Simulation summary

| Crystal | System | Theory | Remark | Minimum activation energy over directions, referenced to bulk diffusion [eV] | Activation enthalpy of s·δ·Dgb relative to volume diffusion, lowest-energy direction [eV] |
|---|---|---|---|---|---|
| F diffusion along the coincidence interface of Rh(111) with N-terminated TiN(111) | matched at 16:13 surface cells, rotated by 13.9°, TiN strained by -0.4% and -0.4% | DFT-PBEsol | the same calculation in r2SCAN missed its lab check; an idealized interface; metastable, as the host can rebuild around the defect; some host atoms leave their sites in the lowest form | -0.23 | -1.86 |